DFT results

With r2SCAN+U, we obtain for tetragonal Mg₃₀AlVO₃₂ (P4/mmm) a mean Bader basin volume V_Bader of Mg of 4.5 Å^3, a mean Bader basin volume V_Bader of Al of 3.3 Å^3, a mean Bader basin volume V_Bader of V of 11.6 Å^3 and a mean Bader basin volume V_Bader of O of 14.1 Å^3.